DFT results

S2 Se4 Sn2 V1 (C2/m), 2D slab, 2-layer slab
functional: PBE+D3(BJ)
computed VBM–CBM gap: 0.00 eV

Al1 Ga1 N1 P1 (R3m), (11-20)-oriented surface, 7.1 Å slab
functional: MS2
EA: 4.38 eV

Al3 In1 O6 (R3)
functional: HSE06@PBE
computed largest energy gap near the Fermi level: 5.474 eV
computed ε(lowest unoccupied) − ε(highest occupied): 5.474 eV

1T-HfS2 (P-3m1)
functional: PBE+D3(BJ)
a-axis length: 3.607 Å
c lattice constant: 5.767 Å
density: 6.201 g cm⁻³
mean NN distance: 2.541 Å
mean bond length at the S site for 3-fold coordination: 2.541 Å
experimental value: a = 3.625, c = 5.846 Å (CdI2 type), density = 6.03 g/cm³ (hexagonal, theoretical density)